DFT results

optB88-vdW//rev-vdW-DF2 run on loss of one H atom from adsorbed CH3CHCH to the Ni/Si-terminated NiSi(111) surface, leaving CH2CHCH* and H* (remark: the same calculation in rev-vdW-DF2 missed its lab check) finished: energy barrier for the surface reaction from the adsorbed initial state = 1.60 eV
r²SCAN+rVV10//rev-vdW-DF2 run on CF4* → CF3* + F* on Rh(211) (remark: the same calculation in rev-vdW-DF2 missed its lab check; the energy of spin polarization is rev-vdW-DF2's; may be too high, as its change with spin is borrowed; the slab's lower magnetic state isn't used) finished: energy barrier for the surface reaction from the adsorbed initial state = 1.83 eV, transition-state energy referenced to the vapour-phase reactant = 1.55 eV